DFT results

Al₃Dy₂La₁₀Sn (P4/mmm) by r²SCAN with the coupling to phonons -> electronic specific heat coefficient γ calculated with r2SCAN 127.25 mJ/(mol K²)
B₄Nb₃ (Immm) by r²SCAN with the coupling to phonons -> electronic specific heat coefficient γ calculated with r2SCAN 6.09 mJ/(mol K²)
Th4Si3Te2 (P-3m1) by r²SCAN with the coupling to phonons -> electronic specific heat coefficient γ calculated with r2SCAN 11.89 mJ/(mol K²)
ScGe2 (Cmcm) by r²SCAN with the coupling to phonons -> electronic specific heat coefficient γ calculated with r2SCAN 3.90 mJ/(mol K²)
NiSbZr (Pnma) by r²SCAN with the coupling to phonons -> electronic specific heat coefficient γ calculated with r2SCAN 4.36 mJ/(mol K²)
fluorite-type Ga₂Pt by r²SCAN with the coupling to phonons -> electronic specific heat coefficient γ calculated with r2SCAN 4.24 mJ/(mol K²)
Cu₂P (Fm3̄m) by r²SCAN with the coupling to phonons -> electronic specific heat coefficient γ calculated with r2SCAN 3.49 mJ/(mol K²)
LiSn (I2₁3) by r²SCAN with the coupling to phonons -> electronic specific heat coefficient γ calculated with r2SCAN 2.14 mJ/(mol K²)